DFT results

compound, space group, theory, reflectance (450 nm) [%], reflectance (550 nm) [%], reflectance (633 nm) [%], reflectance (650 nm) [%]
ordered Hf0.5Zr0.5Sb0.5As0.5, #164, DFT (r2SCAN), 46, 46, 46, 46